- m-ZrO$_{2}$, La atom occupying a Zr lattice site adjacent to a Ge atom occupying a Zr lattice site (La$_{\mathrm{Zr}}$–Ge$_{\mathrm{Zr}}$), charge 0, spin 1/2, about C1 symmetry, nucleus: O with 1 Ge at 1.87 Å, 1 O at 2.15 Å, 1 Zr at 2.17 Å and 1 La at 2.52 Å, 2.15 Å from the atom with the most spin: PBEsol on HSE06 geometries (remark: a lower, rearranged state exists) isotropic ¹⁷O hyperfine constant A$_{iso}$ -41.1 MHz, axial component of the ¹⁷O hyperfine tensor, (A∥ − A$_{iso}$)/2 -61.0 MHz, ¹⁷O NQCC 6.67 MHz, spin density integrated over the atom's Voronoi cell 0.390 electrons
- baddeleyite-type HfO$_{2}$, Sn atom occupying a Hf lattice site adjacent to a Mg atom occupying a Hf lattice site (Sn$_{\mathrm{Hf}}$–Mg$_{\mathrm{Hf}}$), charge -1, spin 1/2, about C1 symmetry, nucleus: O with 1 Hf at 2.17 Å, 1 Mg at 2.17 Å and 1 Sn at 2.21 Å, with the most spin: DD-PBE0 on HSE06 geometries (remark: this charge is never the stable one) isotropic ¹⁷O hyperfine constant A$_{iso}$ -41.8 MHz, axial component of the ¹⁷O hyperfine tensor, (A∥ − A$_{iso}$)/2 -126 MHz, ¹⁷O NQCC -14.4 MHz, spin density integrated over the atom's Voronoi cell 0.860 electrons
- beta-Ga$_{2}$O$_{3}$, S atom occupying an O lattice site adjacent to a Fe atom occupying a Ga lattice site (S$_{\mathrm{O}}$–Fe$_{\mathrm{Ga}}$), charge +2, spin 5/2, on the O site with 3 Ga at a mean 1.91 Å and the Ga site with 6 O at a mean 2.00 Å, about C1 symmetry, nucleus: O with 3 Ga at 1.88 to 2.13 Å and 1 Fe at 2.02 Å, 2.02 Å from the atom with the most spin: PBEsol on HSE06 geometries isotropic ¹⁷O hyperfine constant A$_{iso}$ -10.9 MHz, axial component of the ¹⁷O hyperfine tensor, (A∥ − A$_{iso}$)/2 -3.09 MHz, ¹⁷O NQCC -2.72 MHz, spin density integrated over the atom's Voronoi cell 0.115 electrons
- alpha-Al2O3 (R-3c), Au on Al's site, charge +1, spin 1/2, about C1 symmetry, nucleus: O with 3 Al at 1.86 to 2.00 Å and 1 Au at 1.97 Å, 1.97 Å from the atom with the most spin: HSE06 isotropic ¹⁷O hyperfine constant A$_{iso}$ -10.4 MHz, axial component of the ¹⁷O hyperfine tensor, (A∥ − A$_{iso}$)/2 -4.90 MHz, ¹⁷O NQCC -7.74 MHz, EFG asymmetry parameter η 0.41, spin density integrated over the atom's Voronoi cell 0.023 electrons, local s-channel spin population (PAW-sphere projection) 0.001 electrons
- cubic Y2O3 (Ia-3), N on O's site next to a vacancy of O, charge +2, spin 1/2, about C1 symmetry, nucleus: O with 4 Y at 2.21 to 2.34 Å, 3.28 Å from the atom with the most spin: DD-PBE0 on HSE06 geometries isotropic ¹⁷O hyperfine constant A$_{iso}$ -2.24 MHz, axial component of the ¹⁷O hyperfine tensor, (A∥ − A$_{iso}$)/2 -1.98 MHz, ¹⁷O NQCC -0.90 MHz, spin density integrated over the atom's Voronoi cell 0.011 electrons
- rocksalt MgO, Nb atom occupying a Mg lattice site (Nb$_{\mathrm{Mg}}$), charge +2, spin 1/2, about D4h symmetry, nucleus: O with 1 Nb at 2.09 Å and 5 Mg at 2.15 to 2.17 Å, 2.09 Å from the atom with the most spin, mean of 4 alike: HSE06 isotropic ¹⁷O hyperfine constant A$_{iso}$ -1.49 MHz, axial component of the ¹⁷O hyperfine tensor, (A∥ − A$_{iso}$)/2 -7.80 MHz, ¹⁷O NQCC 1.30 MHz, EFG asymmetry parameter η 0.31, spin density integrated over the atom's Voronoi cell 0.056 electrons, PAW-sphere p spin population of the atom 0.025 electrons
- A-La$_{2}$O$_{3}$, Zr atom occupying a La lattice site adjacent to a Hf atom occupying a La lattice site (Zr$_{\mathrm{La}}$–Hf$_{\mathrm{La}}$), charge +1, spin 1/2, about Cs symmetry, nucleus: O with 1 Zr at 2.05 Å and 3 La at 2.44 to 2.80 Å, part of the defect, 2.05 Å from the atom with the most spin: HSE06 (remark: this charge is never the stable one) isotropic ¹⁷O hyperfine constant A$_{iso}$ -10.8 MHz, axial component of the ¹⁷O hyperfine tensor, (A∥ − A$_{iso}$)/2 -1.44 MHz, ¹⁷O NQCC 0.82 MHz, EFG asymmetry parameter η 0.82, spin density integrated over the atom's Voronoi cell 0.013 electrons, local s-channel spin population (PAW-sphere projection) 0.001 electrons
- hexagonal GeO$_{2}$, S atom occupying an O lattice site (S$_{\mathrm{O}}$), charge +1, spin 1/2, about C1 symmetry, nucleus: O with 2 Ge at 1.74 to 1.75 Å, 2.94 Å from the atom with the most spin: DD-PBE0 on HSE06 geometries (remark: a lower, rearranged state exists) isotropic ¹⁷O hyperfine constant A$_{iso}$ -2.01 MHz, axial component of the ¹⁷O hyperfine tensor, (A∥ − A$_{iso}$)/2 -3.55 MHz, ¹⁷O NQCC -7.64 MHz, spin density integrated over the atom's Voronoi cell 0.018 electrons
- ordered Hf$_{0.5}$Zr$_{0.5}$O$_{2}$ (Pc), Si atom occupying a Hf lattice site adjacent to a N atom occupying an O lattice site (Si$_{\mathrm{Hf}}$–N$_{\mathrm{O}}$), polar orthorhombic phase, Hf and Zr in alternate (001) planes, charge 0, spin 1/2, on the O site with 2 Hf and 1 Zr at a mean 2.11 Å, about C1 symmetry, nucleus: O with 2 Zr at 2.01 to 2.15 Å and 1 Hf at 2.17 Å, 2.91 Å from the atom with the most spin: HSE06 (remark: this charge is never the stable one) isotropic ¹⁷O hyperfine constant A$_{iso}$ -6.02 MHz, axial component of the ¹⁷O hyperfine tensor, (A∥ − A$_{iso}$)/2 -2.75 MHz, spin density integrated over the atom's Voronoi cell 0.015 electrons, local s-channel spin population (PAW-sphere projection) 0.001 electrons, PAW-sphere p spin population of the atom 0.013 electrons
- ZrSiO4 (I41/amd), vacancy of Zr, charge -1, spin 1/2, about C1 symmetry, nucleus: O with 1 Si at 1.70 Å and 1 Zr at 2.38 Å, with the most spin: DD-PBE0 on HSE06 geometries (remark: this charge is never the stable one; the state is in doubt) isotropic ¹⁷O hyperfine constant A$_{iso}$ -41.0 MHz, axial component of the ¹⁷O hyperfine tensor, (A∥ − A$_{iso}$)/2 -131 MHz, ¹⁷O NQCC -14.9 MHz, spin density integrated over the atom's Voronoi cell 0.892 electrons
- α-quartz SiO$_{2}$, Li interstitial adjacent to a N atom occupying an O lattice site (Li$_{\mathrm{i}}$–N$_{\mathrm{O}}$), charge +1, spin 1/2, about C1 symmetry, nucleus: O with 2 Si at 1.60 to 1.62 Å, 2.67 Å from the atom with the most spin: HSE06 isotropic ¹⁷O hyperfine constant A$_{iso}$ -2.63 MHz, axial component of the ¹⁷O hyperfine tensor, (A∥ − A$_{iso}$)/2 -5.14 MHz, ¹⁷O NQCC -5.33 MHz, EFG asymmetry parameter η 0.20, spin density integrated over the atom's Voronoi cell 0.026 electrons, local s-channel spin population (PAW-sphere projection) 0.001 electrons
- tetragonal SrTiO$_{3}$, Re atom occupying a Ti lattice site (Re$_{\mathrm{Ti}}$), charge +2, spin 1/2, about C1 symmetry, nucleus: O with 1 Re at 1.91 Å, 1 Ti at 2.09 Å and 2 Sr at 2.73 Å, 1.91 Å from the atom with the most spin, mean of 2 alike: PBEsol on HSE06 geometries (remark: some of the distortion may be the host's own) isotropic ¹⁷O hyperfine constant A$_{iso}$ -0.15 MHz, axial component of the ¹⁷O hyperfine tensor, (A∥ − A$_{iso}$)/2 -10.6 MHz, ¹⁷O NQCC -2.20 MHz, spin density integrated over the atom's Voronoi cell 0.075 electrons
- hafnon (HfSiO$_{4}$), Al atom occupying a Si lattice site adjacent to an Al atom occupying a Si lattice site (Al$_{\mathrm{Si}}$–Al$_{\mathrm{Si}}$), charge -1, spin 1/2, about Cs symmetry, nucleus: O with 1 Si at 1.63 Å and 2 Hf at 2.11 to 2.30 Å, 2.79 Å from the atom with the most spin, mean of 2 alike: DD-PBE0 on HSE06 geometries (remark: this charge is never the stable one) isotropic ¹⁷O hyperfine constant A$_{iso}$ -4.89 MHz, axial component of the ¹⁷O hyperfine tensor, (A∥ − A$_{iso}$)/2 -5.03 MHz, ¹⁷O NQCC 2.91 MHz, spin density integrated over the atom's Voronoi cell 0.026 electrons